Calculated properties

a mean-field microkinetic model on rev-vdW-DF2 (worse than guessing on published processes) predicts that MoCl4/SiH3Cl thermal ALD of MoSi2 on Mo/Si-terminated tetragonal MoSi2(110) (doses: 10 Pa for 2 s then 100 Pa for 10 s, with 5 s purges) (remark: this model missed its lab check; some by-products' volatility is assumed; self-limited growth; the amount may depend on the film's assumed reach) has a net Mo growth per cycle (300 °C) of 18 atoms/nm², a net Si growth per cycle (300 °C) of 36 atoms/nm², a net Mo growth per cycle (400 °C) of 27 atoms/nm² and a net Si growth per cycle (400 °C) of 54 atoms/nm². DD-PBE0 on HSE06 geometries predicts that an oxygen–germanium defect pair (O_i–Ge_Y) in bixbyite Y2O3 (charge +2, spin 1/2, on the Y site with 6 O at a mean 2.28 Å, about C1 symmetry, nucleus: O with 4 Y at 2.23 to 2.34 Å, 2.73 Å from the atom with the most spin) has an isotropic ¹⁷O hyperfine coupling a of -11.0 MHz, an axial ¹⁷O hyperfine coupling b (A∥ = a + 2b) of -10.1 MHz, a quadrupole coupling eQVzz/h of ¹⁷O of 0.80 MHz and a net spin on the atom (in its Voronoi cell) of 0.056 electrons. optB88-vdW//rev-vdW-DF2 gives the reaction Co(Me-amd)2* → Co(CH3NC(CH2)NCH3)(Me-amd)* + H* on Si-terminated CoSi2(111) precovered with 8.1 H per nm² (1.49 nm² cell, Me-amd: N,N'-dimethylacetamidinate) (remark: the same calculation in rev-vdW-DF2 missed its lab check on clean surfaces' barriers; the layer has a lower arrangement that the search missed) an energy of the transition state relative to the gas-phase reactant of -3.07 eV. DD-RSH-CAM gives fluorine substituting for tellurium in rhombohedral Bi3SbTe6 (R-3m) (ordered compound, not a random alloy, Wyckoff site 3a, 6 × Bi at d_avg = 3.26 Å) a distance from the F atom to its nearest neighbour, Bi (charge +1) of 2.47 Å, a displacement of the F atom from the lattice site (charge +1) of 1.24 Å, a distance from the F atom to its nearest neighbour, Bi (charge -1) of 2.55 Å and a displacement of the F atom from the lattice site (charge -1) of 1.34 Å. DD-r2SCAN predicts that platinum substituting for magnesium in cubic MgO (Fm-3m) (total magnetization (μB): 2 for q = 0, 1 for q = -1) (remark: from an extrapolated curve; such barriers missed their lab check, and real ones can be far lower) has a classical capture barrier from the configuration-coordinate curves (electron capture at charge 0) of 0.17 eV. RPBE//r2SCAN+rVV10 predicts that the etch step *Ta + *OH + HBr(g) → *Ta-Br + H2O(g) (HBr turning OH into H2O) on amorphous Ta2O5 with 4.7 OH per nm² (at a site with one Ta that starts bonded to O at 1.86, O at 1.90, O at 1.93, O at 1.97, O at 2.16 and O at 2.17 Å, 1.27 nm² cell) (remark: not checked against measurements; a barrierless path may exist; a better way to the gas may need less; a higher saddle may lie on the way; one patch of a glass that a learned potential made; the saddle covers only a later part of the step; the surface is metastable, as it has a lower form) has an overall barrier (largest rise from any state to a later one, desorption included) of 0.27 eV. r2SCAN with HSE06 band edges predicts that boron substituting for indium in cubic ordered In0.25Al0.75P (P-43m) (ordered structure, atoms exchanged with the bulk elements) (remark: not checked against measurements) has a formation energy with Fermi level in mid gap of 1.30 eV and a most stable charge with Fermi level in mid gap of 0.00 e. r2SCAN+rVV10 gives the reaction C2H4(g) → C2H4* (addition to dangling bonds; one C atom bonds to each site) at two top atoms that face each other across a trough (bare Si and bare C) on otherwise H-covered 4H-SiC(11-20) (1.07 nm² cell) a zero-point correction to the reaction energy (from the separated reactants to the product) of 0.19 eV.